First-principles data

Crystal; System; Method; Remark; Result
amorphous SiO2 with 4.1 OH/nm²; "reaction [C7H17NO2Si]H* + HfCl4 → [C7H17NO2Si]HfCl3* + HCl at a full inhibitor layer of (3-aminopropyl)triethoxysilane (bound by APTES + H* → SiC7H18NO2* + C2H6O; 1.4 per nm²), 1.45 nm² cell"; optB88-vdW//r2SCAN+rVV10; "not checked against measurements; one patch of a glass that a learned potential made; the slab has a lower form"; reaction energy between isolated reactants and isolated products 0.62 eV
gas-phase dissociation Si(CH2SiMe3)Cl3⁻ → SiCl3 + CH2SiMe3⁻; -; ωB97M-V//ωB97X-D3(BJ); not checked against measurements; ΔE_diss(0 K) 3.56 eV